Crystal, Space group, System, Functional, Remark, Result
Co6LiB4, P-6m2, at the lattice parameters of LiCo6P4, PBE, "doubtful: a control may not isolate what it is meant to, or may not be quite as described", average DOS within approximately ±0.4 eV of the Fermi level 1.063 states/eV per atom
nickel oxide (NiO), P4/nmm, -, rev-vdW-DF2, -, average DOS within approximately ±0.4 eV of the Fermi level 0.860 states/eV per atom
MoTeO6, Pmn21, -, LDA, "doubtful: the average over energy may be far from the value at the Fermi level itself, and can even change the other way", average DOS within approximately ±0.4 eV of the Fermi level 0.177 states/eV per atom
Cu2SSe, P3m1, -, PBE, -, average DOS within approximately ±0.4 eV of the Fermi level 0.357 states/eV per atom
AlMo2Zr3N6, P3m1, "+3% [0001] uniaxial strain, lateral dimensions fixed", PBEsol, -, "average DOS within approximately ±0.4 eV of the Fermi level 0.351 states/eV per atom; energy relative to the unstrained structure 18.95 meV atom⁻¹; uniaxial stress (+ tensile, − compressive) 18.46 GPa"
MoW2TaS8, Pmm2, at the lattice parameters of TaW2MoSe8, r2SCAN, -, average DOS within approximately ±0.4 eV of the Fermi level 0.235 states/eV per atom
TaSi5C3Ge3, P3m1, -, rSCAN, -, average DOS within approximately ±0.4 eV of the Fermi level 0.297 states/eV per atom
Si8C7Ge, Pm, +2.4% [001] uniaxial strain, PBE, -, "average DOS within approximately ±0.4 eV of the Fermi level 0.080 states/eV per atom; energy relative to the unstrained structure 7.043 meV atom⁻¹; uniaxial stress (+ tensile, − compressive) 8.383 GPa"
CrZrHfN3, P3m1, +0.75% [1-100] uniaxial strain, r2SCAN, -, average DOS within approximately ±0.4 eV of the Fermi level 0.268 states/eV per atom; maximum spin magnetic moment on a single atom 2.321 μB
LiInO, C2/m, pressure: 8 GPa, PBE, -, average DOS within approximately ±0.4 eV of the Fermi level 0.137 states/eV per atom
FeB-type hafnium monosilicide, Pnma, -, PBE, -, average DOS within approximately ±0.4 eV of the Fermi level 0.284 states/eV per atom
Ti3ZrSi8, Amm2, +1.6% [010] uniaxial strain, LAK, -, average DOS within approximately ±0.4 eV of the Fermi level 0.267 states/eV per atom